Within HSE06@PBE, AlB4N4P [Cm, no. 8] is found to have a computed energy band gap of 1.36 eV.
In the lab, GeMg2O4 (spinel, Fd-3m) shows an optical gap of 5.1 eV (film, spectroscopic ellipsometry). GeMg2O4 [P-3m1, no. 164] was studied in PBE0, where its computed energy band gap equals 6.06 eV.
Within HSE06@PBE, Mg6O5S [P2/m, no. 10] (-0.75% uniaxial strain along [010]) is found to have a computed energy band gap of 3.13 eV.
Zr5TiN6 [Pmmm] (-3% biaxial strain in the (001) plane) was studied in r²SCAN, where its computed energy band gap equals 0.00 eV.
AlBi2O6Sc [R3, no. 146] was studied in HSE06, where its computed energy band gap equals 4.09 eV.
tetragonal KNbO3 was studied in GW (G₀W₀@PBE), where its computed energy band gap equals 2.68 eV.
AlGaN2 [P4/mmm, no. 123] (-1% uniaxial strain along [001]) was studied in GW (G₀W₀@PBE), where its computed energy band gap equals 1.77 eV.
Ga2SeTe3Tl2 [Fmm2, no. 42] (+0.75% uniaxial strain along [100]) was studied in HSE06@PBE (remark: doubtful: the k-points may have missed a band edge, or a crossing of bands), where its computed energy band gap equals 0.63 eV.